amorphous indium gallium oxide with an atomic In:Ga ratio of 1:1, O atom (bonded to 2 In and 1 Ga at 1.86 to 2.18 Å), defect-free quenched configuration #3 by LAK on r²SCAN geometries (remark: such values missed their lab check; a learned potential made the glass) → ¹⁷O quadrupolar coupling constant C_Q 5.57 MHz
dried amorphous SiO2, with strained, exposed Si and 1.4 free OH per nm², surface O atom (bonded to 2 Si, and to Hf of the adsorbate; 0.6 Å below the adsorbate-free surface's top heavy atom) beside intact adsorbed HfCp(NMe2)3, coverage 0.69 per nm² by PBEsol ΔSCF on r²SCAN+rVV10 geometries (remark: its lab check passed, but had no case like this; one small patch, and a learned potential made the glass; the surface is metastable, as it has a lower form; partly dissociated, with a bond stretched by over 18%) → O 1s core-electron binding energy (CEBE) from the adsorbate-free substrate's vacuum level on a scale anchored to one measured line 537.11 eV, oxygen 1s core-electron binding energy shift (ΔCEBE) from the same level in the substrate -1.07 eV
reaction [Al(H2O)6]³⁺ + SO3²⁻ ⇌ [Al(HSO3)(OH)(H2O)4]⁺ + H2O in aqueous solution, ligand, in any protonation state: sulfite by ωB97M-V/C-PCM//B3LYP-D4 with no outer waters (remark: the same calculation in ωB97M-V/SMD missed its lab check) → binding constant expressed as log10 K at 25 °C 39.6
amorphous In-Ga-Zn oxide (In:Ga:Zn = 1:3:6), O atom (bonded to 4 Zn; 2.51 Å from the defect) at an O vacancy holding two H (charge 0; as two H on metals; the missing O was bonded to 1 Ga and 3 Zn; nearest metals Ga at 1.9 Å, Zn at 2.0 Å, Zn at 2.0 Å, Zn at 2.3 Å and Ga at 3.4 Å) by HSE06 on r²SCAN geometries (remark: such values missed their lab check; a learned potential made the glass) → ¹⁷O quadrupolar coupling constant C_Q -3.12 MHz
gaseous SnCl(OH)2, name: chlorodihydroxotin by ωB97M-V//ωB97X-D3(BJ) → energy change of the cation on relaxation from the neutral geometry -1.03 eV, anion energy change on optimisation from the neutral molecule's geometry -0.86 eV
reaction Ir(CH2CHCH2)2* + O* → Ir(CH2CHCH2)* + CH2CH(CH2)O* on the Ir(111) surface by rev-vdW-DF2 (remark: this method puts whole depositions too far uphill) → ΔE of reaction with adsorbates at infinite separation 0.23 eV
bare W(110), reaction Ru(chd)(CO)3 → C9H7O3Ru* + H* (by C-H scission; Ru(chd)(CO)3 = tricarbonyl(1,3-cyclohexadiene)ruthenium), 1.13 nm² cell by r²SCAN+rVV10 → Bader partial charge on the reacting C atom in the transition-state structure -0.06 e, Bader partial charge on the reacting H atom in the transition-state structure -0.31 e
clean molybdenum (110) surface, ordered monolayer of the phosphonic acid C6H6F9O3P (R-PO(OH)2 → RPO3H* + ½ H2, R = 1H,1H,2H,2H-perfluorohexyl), Γ = 2.86 molecules nm⁻², 1/cell by BEEF-vdW on rev-vdW-DF2 geometries (remark: this kind of calculation missed its lab check; such changes were mostly too negative) → work function shift relative to the uncoated surface -0.66 eV
pristine Ru(0001), reaction EtI → C2H4* + I* + H* (in which further bonds part too; EtI = iodoethane), surface cell area 1.01 nm², p = 10 Pa by transition-state theory on r²SCAN+rVV10 (remark: this method missed its lab check on sticking probabilities; a lower path may exist; a structure isn't fully relaxed; its electronic state is in doubt; other bonds change too) → log10(net TOF / s⁻¹) at 150 °C, without competing reactions 4.3, log10(net TOF / s⁻¹) at 250 °C, without competing reactions 4.3, log10(net TOF / s⁻¹) at 350 °C, without competing reactions 4.2, log10(net TOF / s⁻¹) at 450 °C, without competing reactions 4.2
bare CoSi2(111), ending in a Si-Co-Si trilayer, C atom (in C4CoO4; bonded to O and Co; C-O 1.14 Å, C-Co 1.79 Å; one of 2 alike) of reacted Co2(CO)8 (split into 2 × C4CoO4 (on Co and Si)), coverage 0.91 per nm² by RPBE ΔSCF on r²SCAN+rVV10 geometries (remark: its lab check passed, but had no case like this; other products may be lower) → C 1s core-level binding energy relative to EF (calibrated against one experimental peak) 285.97 eV
C in No. 227, H-As pair (H_i–As_C), minimum-energy configuration at every charge state by DD-r²SCAN → minimum principal component of the elastic dipole tensor for q = 0 (positive = expansive) 31.0 eV, median of the three elastic dipole tensor eigenvalues for the defect with charge 0 (positive when the crystal tends to expand) 46.3 eV, P1 in the 0 charge state (elastic dipole principal values ordered P1 ≥ P2 ≥ P3, positive for dilatation of the crystal) 46.3 eV
freestanding HfO2 membrane with (100) faces and 6 cation layers, derived from the polar oIII polymorph (Pca2_1), polar axis ∥ c, 2 O removed and 2 NH put in instead at each surface of a 25 Å² cell by r²SCAN+rVV10 (remark: not checked against measurements) → average bond length of 4-fold coordinated surface N 2.16 Å, mean net Bader charge of surface N coordinated to 4 metal atoms -1.68 e, average M–NH2 bond length for surface NH2 coordinated to 2 cations 2.31 Å, mean QTAIM charge of surface NH2 with 2 nearest-neighbour cations -0.66 e, average bond length of 2-fold coordinated surface O 2.02 Å, mean net Bader charge of surface O coordinated to 2 metal atoms -1.30 e
pair of neutral H and Re atoms in vacuum, lowest-energy state found, with respect to the isolated atoms by scalar-relativistic Hartree-Fock (remark: not checked against measurements; lacks spin-orbit coupling, which matters here) → interaction energy at a separation of 0.45 Å 180.2 eV, interaction energy at a separation of 0.5 Å 132.9 eV, interaction energy at a separation of 0.6 Å 74.89 eV, interaction energy at a separation of 0.7 Å 43.80 eV, interaction energy at a separation of 0.8 Å 26.20 eV, interaction energy at a separation of 0.9 Å 15.71 eV
gas-phase reaction YCl2(OH) → YCl2 + OH by a collision-limit estimate on r²SCAN-D4//PBE0-D3(BJ) (remark: not checked against measurements) → log₁₀ of the upper-bound high-pressure-limit rate coefficient in s⁻¹ at 200 °C -40.9, log₁₀ of the upper-bound high-pressure-limit rate coefficient in s⁻¹ at 300 °C -30.7, log₁₀ of the upper-bound high-pressure-limit rate coefficient in s⁻¹ at 400 °C -23.6
anatase TiO2 in No. 141, O-site C (C_O) by DD-RSH-CAM (remark: this charge state isn't settled) → nearest-neighbour C–O distance, charge state +6 1.25 Å, magnitude of the C displacement from its lattice site for defect charge +6 2.29 Å, nearest-neighbour C–Ti distance, charge state -2 1.89 Å, magnitude of the C displacement from its lattice site for defect charge -2 0.08 Å
diamond cubic Si in No. 227, Cu-Ge pair (Cu_i–Ge_Si), charge +1, atom: Cu with 9 Si at 2.41 to 2.76 Å and 1 Ge at 2.78 Å, part of the defect by PBEsol ΔSCF on r²SCAN geometries (remark: such values missed their lab check, which had only other elements; one k-point can split like atoms by about 0.3 eV) → Cu 2p BE shift referenced to the Cu_i defect with charge +1 -0.04 eV
OH-terminated a-Ta2O5 (4.7 groups/nm²) following O–H* + Ru(C5H4C2H5)2(g) → O–Ru(C5H4C2H5)* + C5H5C2H5(g), reaction Ru(EtCp)* + H2 → RuH(EtCp)* + H* (with that H on an atom that held the fragment), 1.27 nm² supercell by HSE06-D3(BJ)//r²SCAN+rVV10 (remark: not checked against measurements; one patch of a glass that a learned potential made; the slab has a lower form) → ΔE‡ relative to the separated reactants 0.74 eV, reaction energy with the products still adsorbed, referenced to the separated reactants 0.18 eV
aqueous [AlF2(H2O)4]⁺, octahedral, singlet by ωB97M-V/SMD//B3LYP-D4 with no outer waters → net atomic charge of aluminum from intrinsic atomic orbitals 1.57 e, mean IAO ligand charge ⟨q(F)⟩ -0.70 e, mean net charge per inner-sphere water molecule in the intrinsic atomic orbital basis 0.21 e, most positive IAO partial charge among the hydrogen atoms 0.448 e
H⁺ bonded to N at the 180° (10-10) domain wall in wurtzite AlN, IDB* zigzag inversion boundary, net charge +1 on the defect, defect density on the wall 1 per 185 Å² by r²SCAN+rVV10 (remark: not checked against measurements; uncorrected for its images' field, which can attract the wall) → energy of attraction between the defect and the domain wall (negative if they repel) 0.554 eV, unsigned energy difference of the defect between the two domains 0.000 eV
reaction (Cp)* → cyclo[CCHCHCHCH]* + H* on Al-terminated γ-TiAl(110) by rev-vdW-DF2 (remark: this method missed its lab check) → activation energy (Ea) relative to the adsorbed reactant state 1.04 eV
amorphous In-Ga-Zn oxide (In:Ga:Zn = 3:2:1), O atom (neighbours In at 2.07 Å (which has 4 O), In at 2.11 Å (5 O), In at 2.26 Å (6 O); 2.43 Å from the defect) at interstitial H (charge 0; as H on metal; nearest metals Ga at 1.9 Å, In at 2.4 Å, In at 2.5 Å, In at 2.6 Å and Ga at 2.9 Å) by HSE06 on r²SCAN geometries (remark: a learned potential made the glass; this form is never the stable one in HSE06) → integrated s spin density within the atom's PAW sphere 0.003 electrons, p-orbital spin population in the atom's PAW sphere 0.058 electrons
the reaction Al(CH2CHCH2)(N(CH3)2)2* → Al(N(CH3)2)2* + CH2CHCH2* on Al/Co-terminated CoAl(110) by optB88-vdW//rev-vdW-DF2 (remark: the same calculation in rev-vdW-DF2 missed its lab check; the program warned about an electronic state) → activation energy (Ea) relative to the adsorbed reactant state 0.59 eV
amorphous indium gallium oxide with an atomic In:Ga ratio of 2:1, O atom (bonded to 4 In; 2.70 Å from the defect) at interstitial H (charge -1; as a hydroxyl; nearest metals In at 2.5 Å, Ga at 2.5 Å, In at 2.6 Å, In at 2.6 Å and In at 2.9 Å) by DFT (r2SCAN) (remark: not checked against measurements; a learned potential made the glass; it may ionize in a larger cell; metals trap two of the electrons, and in HSE06 such forms are almost never as stable as charge +1; includes a lasting rearrangement of the glass; without the cell's charged background, about 0.2 eV higher per unit of positive charge; with the core hole its sign may differ) → ΔEB(O 1s, initial state) with respect to the pristine-film O average -0.47 eV, O 1s binding energy shift without final-state effects, relative to the same atom in the absence of the defect -0.26 eV
an extra Mo atom in amorphous HfSiO4, charge +3, mean over cells' lowest sites by DFT (r2SCAN) (remark: a learned potential made the glass) → QTAIM charge of Mo 1.92 e, spin moment of the whole cell (N↑ − N↓) 3 Bohr magnetons
gas-phase dissociation TiCpMe2 → TiMe2 + Cp by PBE0-D3(BJ)//ωB97X-D3(BJ) (remark: not checked against measurements) → bond dissociation energy at 0 K 4.04 eV
reaction RuH* + H* → Ru* + H2* on Ru/Si-terminated CsCl-type RuSi(110) by harmonic transition-state theory on optB88-vdW//rev-vdW-DF2 (remark: the same calculation in rev-vdW-DF2 missed its lab check on barriers; a lower path, on which other bonds change too, may exist) → log₁₀(k1/s⁻¹), forward step, per site with θ = 1 for each adsorbed reactant, T = 200 °C -2.2, log₁₀(k1/s⁻¹), forward step, per site with θ = 1 for each adsorbed reactant, T = 300 °C 0.3, log₁₀(k1/s⁻¹), forward step, per site with θ = 1 for each adsorbed reactant, T = 400 °C 2.1, 300 °C reverse rate constant per site at unit coverages, log10(k/s⁻¹) 3.8
α-Al2O3 in No. 167, Al-site Ge (Ge_Al), q = +1, without phonon-carrier scattering, orientational average by PBEsol (partly with r²SCAN force constants) + T-matrix and Boltzmann transport (remark: the same calculation in r2SCAN missed its lab check on dopants that give free carriers; the defect's scattering is probably a little low) → critical defect concentration for a 10% drop in κL at 300 K 7.2e+19 cm^-3
an extra K atom in fluorosilicate glass (SiOF) with 7% F, charge +1, mean over cells by DFT (r2SCAN) (remark: not checked against measurements; the glass is a bond-switching model) → effective migration barrier over 10 Å, measured from the lowest site 0.99 eV
reactant complex of the gas-phase oxidative addition Ru(cymene) + HI → RuH(cymene)I, triplet; cymene: p-cymene by ωB97M-V//ωB97X-D3(BJ) (ωB97X-V for some structures) (remark: not checked against measurements) → enthalpy change from the free reactants at 298 K -74.3 kJ mol⁻¹
gaseous Zr(OH)2, name: dihydroxozirconium by ωB97X-D3(BJ) (remark: a ground state's spin is unsure) → Hirshfeld charge on Zr 0.48 e, q_Hirshfeld per OH ligand -0.24 e, Hirshfeld spin density on Zr 1.95, Hirshfeld spin population ρs of each hydroxo group 0.03
gaseous Sc(vinyl)Cl2⁺, doublet, rearranged, cation of: dichloro(vinyl)scandium by ωB97X-D3(BJ) → Hirshfeld charge on Sc 0.85 e, per-atom Cl Hirshfeld charge -0.13 e, Hirshfeld spin density on Sc 0.10, Hirshfeld spin population on each Cl atom 0.00
the reaction NCCN* → 2 CN* on Rh(111) by optB88-vdW//rev-vdW-DF2 (remark: the same calculation in rev-vdW-DF2 missed its lab check) → activation energy (Ea) relative to the adsorbed reactant state 0.78 eV